First-principles data

Task: estimate the DD-r²SCAN result for a missing O atom neighboring Ga incorporated on the Al sublattice in theta-Al₂O₃ (lowest formation energy configuration for each q) (remark: not checked against measurements).
Answer: defect relaxation volume for q = 0 -0.2 Å³, formation energy sensitivity to equibiaxial tensile strain in the (001) plane for the defect with charge 0, ∂E_form/∂ε 43 meV/% and strain coefficient of the formation energy for uniaxial stress along [100], tension positive, charge state q = 0 -37 meV/%

Q: What does r²SCAN give for a missing O atom neighboring N incorporated on the O sublattice in zircon-type HfSiO₄ (lowest formation energy configuration for each q) (remark: not checked against measurements)?
A: The relaxation volume at charge +2, Fermi level at the top of the valence band is 4.2 Å³ and the relaxation volume in charge state +2 with the Fermi level at the conduction band minimum is 12.1 Å³.

Q: What does HSE give for Cu on Ga's site next to Ga on As's site in zinc-blende GaAs (F-43m) (in its lowest form at each charge)?
A: The relaxation volume at charge -1, Fermi level at the top of the valence band is -0.1 Å³, the relaxation volume in charge state -1 with the Fermi level at the conduction band minimum is -18.9 Å³, the lowest (most negative or least positive) strain derivative of the formation energy among defect orientations, (001) biaxial tension, charge state -1, Fermi level at the valence band maximum is -23 meV/%, the biaxial strain coefficient of the defect formation energy ((001) plane, tensile positive), highest value over all orientations, charge state -1, Fermi energy at the valence-band edge is 13 meV/%, the strain derivative of the defect formation energy for uniaxial stress along [110] (tensile strain positive), charge state -1, EF at the VBM, minimum over defect orientations is -69 meV/% and the formation energy change per unit tensile strain under [110] uniaxial stress, highest value over orientations, q = -1, EF at the valence band maximum is 46 meV/%.

Task: estimate the r²SCAN result for a missing B atom neighboring S incorporated on the N sublattice in BN (No. 216) (lowest formation energy configuration for each q) (remark: not checked against measurements).
Answer: relaxation volume at charge -1, Fermi level at the top of the valence band 6.6 Å³, relaxation volume in charge state -1 with the Fermi level at the conduction band minimum 6.1 Å³, strain derivative of the defect formation energy, dE_f/dε, for biaxial tension in the (001) plane, q = -1, EF at the VBM -255 meV/%, strain derivative of the defect formation energy for uniaxial stress along [110] (tensile strain positive), charge state -1, EF at the VBM, minimum over defect orientations -227 meV/% and formation energy change per unit tensile strain under [110] uniaxial stress, highest value over orientations, q = -1, EF at the valence band maximum -30 meV/%

Q: What does HSE give for C incorporated on the N sublattice neighboring Be incorporated on the Al sublattice in w-AlN (lowest formation energy configuration for each q) (remark: not checked against measurements)?
A: The relaxation volume at charge -1, Fermi level at the top of the valence band is 0.6 Å³, the relaxation volume in charge state -1 with the Fermi level at the conduction band minimum is -6.4 Å³, the strain derivative of the defect formation energy, dE_f/dε, for biaxial tension in the (001) plane, q = -1, EF at the VBM is -133 meV/% and the linear coefficient of E_f(ε) for uniaxial stress in the [100] direction, ε > 0 in tension, charge state -1, εF at the VBM is -47 meV/%.

Task: estimate the HSE result for Al on Sn's site next to Ga on Sn's site in rutile SnO2 (P42/mnm) (in its lowest form at each charge) (remark: not checked against measurements).
Answer: relaxation volume at charge -1, Fermi level at the top of the valence band -10.7 Å³ and relaxation volume in charge state -1 with the Fermi level at the conduction band minimum -19.5 Å³

Task: estimate the r²SCAN result for the O self-interstitial neighboring S incorporated on the O sublattice in monoclinic HfO₂ (lowest formation energy configuration for each q) (remark: not checked against measurements).
Answer: relaxation volume at charge -2, Fermi level at the top of the valence band 10.3 Å³, relaxation volume in charge state -2 with the Fermi level at the conduction band minimum 8.6 Å³, strain derivative of the defect formation energy, dE_f/dε, for biaxial tension in the (001) plane, q = -2, EF at the VBM -199 meV/% and linear coefficient of E_f(ε) for uniaxial stress in the [100] direction, ε > 0 in tension, charge state -2, εF at the VBM -75 meV/%

Task: estimate the GGA-PBEsol result for a missing In atom neighboring Sc incorporated on the In sublattice in cubic InP (No. 216) (most stable configuration on the diffusion path) (remark: a rival form or path lies close; the same calculation in r2SCAN missed its lab check).
Answer: relaxation volume at charge -3, Fermi level at the top of the valence band -26.4 Å³ and relaxation volume in charge state -3 with the Fermi level at the conduction band minimum -64.9 Å³